Simulation summary

Crystal	Space group	System	Method	Remark	Result
Fe6InGe	P4/mmm, no. 123	under +3% shear between [110] and [001]	MACE-MPA-0 (machine-learned potential)	-	strain energy Es 3.856 meV atom⁻¹; τ 3.148 GPa
ordered In0.75Ga0.25As	Amm2, no. 38	+4.5% (001) biaxial strain	DFT-r2SCAN	-	strain energy Es 33.36 meV atom⁻¹; mean biaxial stress (tension positive) 4.011 GPa
SrLaAgSe3	C2/m, no. 12	+1.5% (010) biaxial strain	DFT-PBEsol	-	strain energy Es 2.938 meV atom⁻¹; mean biaxial stress (tension positive) 1.169 GPa
WRu2Pt	Amm2, no. 38	(001) plane strained biaxially by -3%, remaining dimensions unchanged	PET-OMat-S (machine-learned potential)	-	strain energy Es 57.51 meV atom⁻¹; mean biaxial stress (tension positive) -22.54 GPa
C14H8Se2	P2_1/c, no. 14	+1% (100) biaxial strain	rVV10	-	strain energy Es 0.190 meV atom⁻¹; mean biaxial stress (tension positive) 0.228 GPa
Fe7Ni3	C2/m, no. 12	uniaxial [001] strain of +2%	EAM (force field)	-	strain energy Es 1.547 meV atom⁻¹; uniaxial stress σ (positive in tension) 1.202 GPa
Mn5Fe2Co3	P4/mmm, no. 123	+1% (100) biaxial strain	SevenNet-l3i5 (machine-learned potential)	-	strain energy Es -0.706 meV atom⁻¹; mean biaxial stress (tension positive) -1.037 GPa
ordered Ga0.4Al0.6As0.2Sb0.8	Cm, no. 8	uniaxial [010] strain of +1%	PET-OMat-S (machine-learned potential)	-	strain energy Es 0.651 meV atom⁻¹; uniaxial stress σ (positive in tension) 0.735 GPa
Rb2CoF4	I4/mmm	-1% uniaxial strain along [110]	PET-OMat-S (machine-learned potential)	-	strain energy Es 0.319 meV atom⁻¹; uniaxial stress σ (positive in tension) -0.589 GPa
B8 AlP	-	(11-20) plane strained biaxially by -2.25%, remaining dimensions unchanged	GFN1-xTB (tight binding)	-	strain energy Es 11.56 meV atom⁻¹; mean biaxial stress (tension positive) -5.013 GPa
Fe4Co4PtNi	Amm2, no. 38	uniaxial [001] strain of -4.5%	DFT-PBEsol	doubtful	strain energy Es 10.01 meV atom⁻¹
corundum-type In2O3	R-3c, no. 167	under +2.25% shear between [1-100] and [11-20]	BLYP	-	strain energy Es 1.270 meV atom⁻¹; τ 1.286 GPa
SnSc6Te10	R-3m, no. 166	+3% (0001) biaxial strain	rVV10	-	strain energy Es 12.83 meV atom⁻¹; mean biaxial stress (tension positive) 2.122 GPa
Mo4MnGaSe8	F-43m, no. 216	-3% (111) biaxial strain	CHGNet 0.3.0 (machine-learned potential)	-	strain energy Es 10.18 meV atom⁻¹; mean biaxial stress (tension positive) -2.358 GPa
K2SnSeTe	P2_1/m, no. 11	uniaxially strained by +2.25% along [010], zero transverse strain	DFT-r2SCAN	-	strain energy Es 2.172 meV atom⁻¹; uniaxial stress σ (positive in tension) 0.800 GPa
Ca3SiO	Imma, no. 74	uniaxial [100] strain of -1%	MS-B86bl	-	strain energy Es 0.858 meV atom⁻¹; uniaxial stress σ (positive in tension) -1.238 GPa
In4NAs3	P3m1, no. 156	uniaxial [0001] strain of +2%	GFN1-xTB (tight binding)	-	strain energy Es 2.491 meV atom⁻¹; uniaxial stress σ (positive in tension) 1.384 GPa
ordered Rb2Al2.5In0.5	Imm2, no. 44	+2% (001) biaxial strain	DFT-r2SCAN	-	strain energy Es 4.425 meV atom⁻¹; mean biaxial stress (tension positive) 1.026 GPa
orthorhombic WSnO4	-	under +2.4% shear between [010] and [001]	DFT-HSE06	-	strain energy Es 1.610 meV atom⁻¹; τ 1.554 GPa
HgCr2O4	I41/amd	-3% biaxial strain in the (100) plane, other dimensions held	PET-OMat-S (machine-learned potential)	doubtful	strain energy Es 24.95 meV atom⁻¹; mean biaxial stress (tension positive) -11.37 GPa
ordered Sn0.2Ge0.8Se0.6Te0.4	I4mm, no. 107	(110) plane strained biaxially by +2%, remaining dimensions unchanged	DFT-PBEsol	-	strain energy Es 7.354 meV atom⁻¹; mean biaxial stress (tension positive) 2.332 GPa
HfTi2Cr2N5	R3m, no. 160	+1.6% (0001) biaxial strain	PET-OMat-S (machine-learned potential)	-	strain energy Es 7.293 meV atom⁻¹; mean biaxial stress (tension positive) 7.277 GPa
hexagonal La2O2S	P-3m1	+1.5% biaxial strain in the (0001) plane	DFT (LDA)	-	strain energy Es 5.301 meV atom⁻¹; mean biaxial stress (tension positive) 2.908 GPa
ordered PdTe0.5Se0.5S	P1, no. 1	-1% (001) biaxial strain	DFT-PBEsol	-	strain energy Es 2.054 meV atom⁻¹; mean biaxial stress (tension positive) -1.594 GPa
Ti3Pt4Bi4	I-42m, no. 121	-1% (100) biaxial strain	DFT-PBEsol	-	strain energy Es 1.861 meV atom⁻¹; mean biaxial stress (tension positive) -1.264 GPa
Be3Zn3S4Te2	P3m1, no. 156	(0001) plane strained biaxially by +1.5%, remaining dimensions unchanged	DFT-r2SCAN	-	strain energy Es 4.615 meV atom⁻¹; mean biaxial stress (tension positive) 2.521 GPa
Mg2SnS4	I-42m, no. 121	+3.6% (100) biaxial strain	DFT-r2SCAN	-	strain energy Es 7.385 meV atom⁻¹; mean biaxial stress (tension positive) 1.272 GPa
Ir2CoPdSi2	P3m1, no. 156	(0001) plane strained biaxially by -3%, remaining dimensions unchanged	PET-OMat-S (machine-learned potential)	-	strain energy Es 46.19 meV atom⁻¹; mean biaxial stress (tension positive) -19.94 GPa
MgSn5Se6	C2/m, no. 12	under +1.8% shear between [100] and [010]	DFT-r2SCAN	-	strain energy Es 0.619 meV atom⁻¹; τ 0.448 GPa
beta-MnO2	P42/mnm	+0.75% biaxial strain in the (001) plane	MACE-MPA-0 (machine-learned potential)	-	strain energy Es 0.870 meV atom⁻¹; mean biaxial stress (tension positive) 1.869 GPa
SnPbSeTe	P4/nmm, no. 129	-0.75% (001) biaxial strain	r²SCAN+rVV10	-	strain energy Es 1.554 meV atom⁻¹; mean biaxial stress (tension positive) -1.083 GPa
TlAlPo2	I4/mcm, no. 140	+3% (001) biaxial strain	PET-MAD-S 1.6 (machine-learned potential)	-	strain energy Es 7.077 meV atom⁻¹; mean biaxial stress (tension positive) 1.069 GPa